When a (001)-oriented ScNi8P2 surface in C2/m (20.2 Å slab) is calculated with MACE-MPA-0 (machine-learned potential), the surface energy σ is 2.08 J/m^2.
When a (10-11)-oriented Co2PtNi2 surface in R-3m (4.4 Å slab) is calculated with r²SCAN, the DOS near E_F (about ±0.2 eV) is 1.011 states/eV per atom, the DOS spin polarization near E_F is -68.47 % and the largest single-site spin moment (m_max) is 2.134 Bohr magnetons.
When VNi6Ge6 in P6/mmm is calculated with PET-OMat-S (machine-learned potential), the enthalpy of formation is -0.23 eV atom⁻¹.
When Mo_Ta (site 3 of 4) in TaW in P-1 (1/16 substitution) is calculated with r²SCAN+SOC (remark: doubtful: it includes the strain energy of another functional's geometry), the substitution energy is -0.43 eV.
We ran HSE06 on Fe_Co in CoAl5 in I4/mcm (1/4 substitution) (remark: doubtful: it includes the strain energy of another functional's geometry) and found that its substitution energy is 1.29 eV.
We ran r²SCAN on P_N in MnCN2 in R-3m (1/16 substitution) and found that its substitution energy is 2.40 eV.
When Mg_Ni in Ni3N in P6322 (1/18 substitution) is calculated with GGA-PBEsol, the substitution energy is -0.47 eV.
When the (010) surface of Y6RuRh5 in Cmmm (14.3 Å film) is calculated with SOGGA, the DOS near E_F (about ±0.2 eV) is 0.597 states/eV per atom.
When Sn_Ga (next to 4 As) in In2GaAs2Sb in Pmm2 (1/4 substitution) is calculated with LDA, the substitution energy is 0.76 eV.
We ran BEEF-vdW on Cd substituting for In in Ag7In in Fm-3m (1 in 4) and found that its DOS near E_F (about ±0.4 eV) is 0.257 states/eV per atom.
We ran WC on In substituting for Al in Sr3Al2Sn4 in C2/m (1 in 6) (remark: doubtful: it includes the strain energy of another functional's geometry) and found that its substitution energy is 0.02 eV.
When a (11-20)-oriented HgGeSe surface in P3m1 (7.9 Å slab) is calculated with MS0, the IP is 4.79 eV.